Computed values

NbOI2-type NbOBr2 monolayer, at -2% strain along the metal-oxygen chain axis with the other axis held, relaxed from a polar start
functional: r2SCAN+rVV10
remark: this method missed its lab check; it has no polar well
polar displacement of the metals along the metal-oxygen chain axis: 0.001 Å